* tetragonal Cs₂CdF₅ (No. 123): r2SCAN average QTAIM atomic volume of Cs 35.4 Å3, average QTAIM atomic volume of Cd 12.3 Å3, average QTAIM atomic volume of F 16.6 Å3
* tetragonal NaYCr₂O₈ (No. 119): HSE06 calculated electronic band gap 3.51 eV
* monoclinic Pd₅Au₅In₂ (No. 12): r2SCAN nearest-neighbour Pd–In distance 2.80 angstrom, nearest-neighbour Pd–Au distance 2.83 angstrom
* TaSe2S (Cmcm): r2SCAN+rVV10 nearest-neighbour Ta–S distance 2.42 angstrom, nearest-neighbour Ta–Se distance 2.65 angstrom
* cubic MgHfPtCu (No. 216): r2SCAN L* (CIELAB colour) 68, a* 8, b* coordinate in CIELAB colour space -2, chroma in the CIE L*a*b* colour space 9
* cubic LiRuIn₂ (No. 225): r2SCAN wavelength of the dip in reflectivity 400 nm, reflectance at the dip minimum 31 %
* HfZrCuSi4 (Cmcm): r2SCAN density of states at the Fermi level with spin-orbit coupling 0.25 per eV per atom, E_coh with spin-orbit coupling 5.43 eV atom⁻¹
* monoclinic Cs₂NpO₂Cl₄ (No. 12): r2SCAN+U energy above hull (E_hull) 0.0 meV/atom, theoretical density 4.22 g/cm3
* hexagonal Y₂NiSb₂ (No. 194): r2SCAN volume 24.5 Å^3/atom
* tetragonal ordered Mg₂.₅Zn₀.₅Cu₂ (No. 123): r2SCAN Fermi-level density of states 0.28 per eV per atom
* orthorhombic YNiSn (No. 62): r2SCAN volume-normalised absorption cross-section of a small spherical particle in water over 400–700 nm 16 μm²/μm³, volume-normalised absorption cross-section of a small spherical particle in water over 700–1350 nm 7.0 μm²/μm³
* tetragonal V₄Cr₃Al (No. 123): r2SCAN modulus of rigidity (G) 70.4 GPa, modulus of elasticity 178 GPa, Poisson's ratio σ 0.26, theoretical density 6.16 g/cm3, bulk modulus of elasticity 125 GPa, universal elastic anisotropy (AU) 0.10
* cubic LaYZnAl (No. 216): r2SCAN average Bader charge of La 1.08 e, average Bader charge of Y 1.45 e, average Bader charge of Zn -1.01 e, average Bader charge of Al -1.51 e
* monoclinic Ac₂Hg₃O₆ (No. 12): r2SCAN O 2p orbital occupancy per atom 4.9, O 2p-band center vs. VBM (occupied states) -1.58 eV
* rhombohedral CoNi (No. 166): r2SCAN average Bader charge of Co 0.05 e, average Bader charge of Ni -0.05 e
* orthorhombic Sr₆Co(CN₂)₂N₃ (No. 18): HSE06 calculated direct band gap 2.33 eV
* rhombohedral MgB (No. 166): r2SCAN volume-normalised absorption cross-section of a small spherical particle in water over 400–700 nm 27 μm²/μm³, volume-normalised absorption cross-section of a small spherical particle in water over 700–1350 nm 4.4 μm²/μm³
* C5H11Cl2N3 (P21): r2SCAN+rVV10 energy separation between the two highest valence bands 0.00 eV
* NiPt12In3 (P4/mmm): r2SCAN calculated Eg^SOC 0.00 eV
* monoclinic Ca₂RuIrO₆ (No. 12): r2SCAN maximum local spin magnetic moment μ_spin within a sphere 1.04 Bohr magnetons
* Ba3Pd6Al2 (Im-3m): r2SCAN nearest-neighbour Pd–Al distance 2.67 angstrom, nearest-neighbour Ba–Pd distance 3.18 angstrom
* monoclinic Ag₃MnPd₃O₈ (No. 12): r2SCAN Vzz(Mn) -2.55 ×10²¹ V/m², EFG asymmetry parameter η at the Mn site 0.89, Mn quadrupolar coupling constant CQ (absolute value) 20.3 MHz, highest pure quadrupole resonance frequency of manganese 5.48 MHz
* hexagonal Zr₃MnAl₃Ge₂ (No. 189): r2SCAN nearest-neighbour Mn–Al distance 2.53 angstrom, nearest-neighbour Al–Ge distance 2.63 angstrom, nearest-neighbour Zr–Mn distance 2.68 angstrom
* Ag2BiScSe4 (P2/m): r2SCAN band gap pressure coefficient -53.9 meV/GPa, calculated ∂Eg/∂(ln V) 3.39 eV, bulk modulus of elasticity 62.8 GPa